Calculated properties

LAK gives HfRu2TiO8 (space group Cmm2) (constrained to the HfZr2TiO8 lattice) an average DOS within approximately ±0.4 eV of the Fermi level of 0.487 states/eV per atom.

DFT-PBEsol predicts that YMg2SbO6 (space group R3) (constrained to the YCd2SbO6 lattice) has a total (electronic + ionic) dielectric constant of 17.8.

PET-OMat-S+D3(BJ) (machine-learned potential) gives kawazulite (Bi2Te2Se) a lowest optical phonon frequency at Γ (imaginary shown as negative) of 39.28 1/cm.

SCAN predicts that KAgO2 (space group C2/m) has a formation energy of -0.86 eV per atom.

DFT-PBEsol predicts that BaNiZnAl2 (space group I4mm) has a volume per atom of 20.2 Å³ per atom.

LDA+U predicts that α-zinc pyrovanadate (biaxial ε_∥ = +2%, (001) plane) has a calculated minimum vertical band gap of 2.978 eV.

MACE-MPA-0 (machine-learned potential) gives NbNi5 (space group Cmmm) a formation energy of -0.19 eV per atom.

BEEF-vdW predicts that MgCd2HgTe4 (space group Pm) (at 4 GPa) has a volume per atom of 33.4 Å³ per atom.

DFT-r2SCAN predicts that Sn3Si2C3 (space group Fmm2) (constrained to the Ge3Si2C3 lattice) has a lowest optical phonon frequency at Γ (imaginary shown as negative) of 83.55 1/cm.

DFT-r2SCAN predicts that CoNiIr4 (space group P4/mmm) has a calculated band gap of 0.00 eV.

DFT (LDA) gives Zn3S2Te (space group I-4m2) (-0.5% [001] uniaxial strain) an E_strain of 0.087 meV per atom and an applied uniaxial stress (σ > 0 for tension) of -0.260 GPa.

DFT-r2SCAN gives VRuPtAu (space group Pmmm) (biaxial ε_∥ = +3%, (100) plane) (remark: doubtful) a volume per atom of 15.3 Å³ per atom.

DFT (LDA) gives CdSnTe2 (space group R-3m) (constrained to the MgSnTe2 lattice) an average DOS within approximately ±0.2 eV of the Fermi level of 0.288 states/eV per atom and an avg. Fermi velocity v_F of 6.296 10⁵ m/s.

DFT-r2SCAN gives CaLu2SnO6 (space group R3) a volume per atom of 13.5 Å³ per atom.

rVV10 gives InSbS3 (space group C2/m) (biaxial ε_∥ = +0.5%, (100) plane) an E_strain of 0.364 meV per atom and an average in-plane normal stress (+ tensile, − compressive) of 0.458 GPa.

DFT-HSE06 gives FeCu4S4 (space group I-42m) (+1% [001] uniaxial strain) a total magnetic moment per atom of 0.44 μB per atom.